DFT results

- Sr₃Si₂As₄ (space group C2/c), S dopant on an As site, at (0.24, 0.43, 0.25), Wyckoff 8f: hybrid DFT (HSE06) ε(1+/0) − Ev 1.47 eV, Ec − ε(1+/0) 0.03 eV
- GaAlF₆ (space group R3̄), vanadium dopant on a Ga site: r2SCAN with HSE06 band edges number of unpaired electrons in the +2 charge state 0.00, number of unpaired electrons in the +1 charge state 1, number of unpaired electrons in the 0 charge state 2, number of unpaired electrons in the -1 charge state 3
- Ca₅Ge₃O₁₁ (space group P1̄), self-trapped electron polaron: DFT (r2SCAN) trapping energy 0.88 eV, level depth from the CBM (E_CBM − E) 3.10 eV, structural distortion energy ΔE_dist 2.22 eV
- CaBPO₅ (space group P3₁21), (101̄0) facet, terminated by O (out of CaO) over O, P, Ca (out of CaO) and O: DFT (r2SCAN) theoretical band gap at the surface 5.71 eV
- V₈GaC₄ (space group C2/m), (010) facet, terminated by V₈GaC₄ over V₈GaC₄: DFT (r2SCAN) outward displacement of the outermost Ga atoms relative to the slab centre -0.38 Å, outward displacement of the outermost C atoms relative to the slab centre 0.08 Å
- BeCdSn₂P₄ (space group I4̄), neutral Cd vacancy, under cadmium-rich conditions: DFT (r2SCAN) formation energy 3.1 eV
- CsAg3Se2 (space group C2/m), (010) surface, ending in CsAg3Se2 over CsAg3Se2: r2SCAN+rVV10 outward displacement of the outermost Se atoms relative to the slab centre 0.21 Å, outward displacement of the outermost Cs atoms relative to the slab centre 0.14 Å
- Ga4TiO8 (space group C2/m), Ni on Ga's site, site 4i at 0.24 0 0.64: r2SCAN with HSE06 band edges (remark: further charges may be stable) ε(1+/0) − Ev 1.71 eV, Ec − ε(1+/0) 2.55 eV, ε(0/1-) − Ev 2.04 eV, Ec − ε(0/1-) 2.22 eV
- Sm(SeO₃)Cl (space group Pnma), H interstitial defect: r2SCAN with HSE06 band edges number of unpaired electrons in the +1 charge state 0.00, number of unpaired electrons in the 0 charge state 1, number of unpaired electrons in the -1 charge state 0.00
- c-Si, substitutional Al impurity adjacent to a substitutional Al impurity: DFT (r2SCAN) binding energy Eb (Al_Si¹⁻ + Al_Si¹⁻ → (Al_Si-Al_Si)²⁻, > 0 is attractive) -0.83 eV
- BaGdCo₂O₅ (space group P4/mmm), (001) facet, terminated by Co over 2 O: DFT (r2SCAN) WF 4.7 eV
- pyrite-type MgO₂, (100) facet, terminated by O over Mg: DFT (r2SCAN) occupied surface-state level above the bulk VBM 0.24 eV, direction-averaged surface stress (tensile positive) 1.6 N/m